Computed values

Crystal, Space group, Theory, Result
bismuth niobate, C2/c, r2SCAN, elastic constant (C44) 54.0 GPa; elastic constant (C55) 44.5 GPa; elastic constant (C66) 45.8 GPa; elastic constant (C15) 26.2 GPa; elastic constant (C25) 12.5 GPa; elastic constant (C35) -19.2 GPa
Y2Ag2Au, I4/mmm, r2SCAN, elastic constant (C11) 116 GPa; elastic constant (C12) 80.3 GPa; elastic constant (C13) 70.6 GPa; elastic constant (C33) 115 GPa; elastic constant (C44) 36.0 GPa; elastic constant (C66) 50.8 GPa
Ta3W, P2/m, r2SCAN, elastic constant (C44) 70.4 GPa; elastic constant (C55) 75.3 GPa; elastic constant (C66) 78.2 GPa; elastic constant (C15) 3.7 GPa; elastic constant (C25) -0.4 GPa; elastic constant (C35) 1.9 GPa
RhPt2, Immm, r2SCAN, elastic constant (C11) 404 GPa; elastic constant (C12) 201 GPa; elastic constant (C13) 139 GPa; elastic constant (C22) 331 GPa; elastic constant (C23) 199 GPa; elastic constant (C33) 400 GPa